Simulation summary

We ran BEEF-vdW on Pt3TeS2Se3 (P3m1, No. 156) (remark: doubtful) and found that its average DOS within approximately ±0.4 eV of the Fermi level is 0.262 states/eV per atom.
We ran LDA on Sn4TaSe10 (P-3m1, No. 164) and found that its average DOS within approximately ±0.4 eV of the Fermi level is 0.210 states/eV per atom.
We ran HSE06 on Zn-site Cd (Cd_Zn) in Bi2Zn2Ba (P-3m1, No. 164) (site fraction 1/12) and found that its average DOS within approximately ±0.4 eV of the Fermi level is 0.052 states/eV per atom.
When Pd2GdSi2 (Fmmm, No. 69) is calculated with BEEF-vdW, the average DOS within approximately ±0.4 eV of the Fermi level is 0.594 states/eV per atom, the spin polarization near the Fermi level is -18.54 % and the maximum atom-resolved spin moment is 6.775 Bohr magnetons.
When Li substituting for Al in fluorite-type PtAl2 (Fm-3m) (1 in 16) is calculated with LDA, the average DOS within approximately ±0.4 eV of the Fermi level is 0.395 states/eV per atom.
We ran SCAN+rVV10 on Hf substituting for Sc in ScRh2Pt (P4/mmm) (1 in 8) and found that its average DOS within approximately ±0.4 eV of the Fermi level is 0.780 states/eV per atom.
When Sn6Rh4Ba (I-42m, No. 121) is calculated with r2SCAN+SOC, the average DOS within approximately ±0.4 eV of the Fermi level is 0.298 states/eV per atom.
When a neutral Al-on-Sc antisite (site 3 of 4) in Sc9ZrAl2 (P4/mmm) (24-atom cell) is calculated with r2SCAN, the average DOS within approximately ±0.4 eV of the Fermi level is 1.184 states/eV per atom.
We ran PBEsol on Ti substituting for Nb in NbNi2 (Fd-3m) (1 in 8) and found that its average DOS within approximately ±0.4 eV of the Fermi level is 1.392 states/eV per atom and its spin polarization near the Fermi level is 2.05 %.
When GaIn8Mg6 (R-3, No. 148) is calculated with rVV10, the average DOS within approximately ±0.4 eV of the Fermi level is 0.405 states/eV per atom.
We ran BEEF-vdW on Zn2Pd11NiMo2 (I4/mmm, No. 139) and found that its average DOS within approximately ±0.4 eV of the Fermi level is 0.696 states/eV per atom and its enthalpy of mixing ΔH_mix from the P4/mmm end members MoPd6Zn and MoNi6Zn is -2.141 meV atom⁻¹.
We ran r2SCAN on Ge-site As (As_Ge) in Co2Mg2Ge (C2/m, No. 12) (site fraction 1/6) (remark: doubtful) and found that its average DOS within approximately ±0.4 eV of the Fermi level is 0.513 states/eV per atom, its spin polarization near the Fermi level is 1.46 %, its total magnetization of the cell is 6.613 Bohr magnetons and its maximum atom-resolved spin moment is 1.271 Bohr magnetons.
We ran r2SCAN on Ta-site Mo (Mo_Ta) in AlCo2Ta (Fm-3m, No. 225) (site fraction 1/8) and found that its average DOS within approximately ±0.4 eV of the Fermi level is 0.198 states/eV per atom, its spin polarization near the Fermi level is 96.99 %, its total magnetization of the cell is 17 Bohr magnetons and its maximum atom-resolved spin moment is 1.240 Bohr magnetons.
We ran LDA on Ba6ScPbO2 (Fm-3m) (remark: doubtful: the average over energy may be far from the value at the Fermi level itself, and can even change the other way) and found that its average DOS within approximately ±0.4 eV of the Fermi level is 1.044 states/eV per atom.
When the neutral O interstitial (O_i) in ZnTi4N2 (Cmcm, No. 63) (calculated in a cell of 42 atoms) is calculated with PBEsol, the average DOS within approximately ±0.4 eV of the Fermi level is 0.457 states/eV per atom.
When Sn-site Ga (Ga_Sn) (site 4 of 6) in Sn6Au2NiPd6 (P3m1, No. 156) (site fraction 1/18) is calculated with TM, the average DOS within approximately ±0.4 eV of the Fermi level is 0.409 states/eV per atom.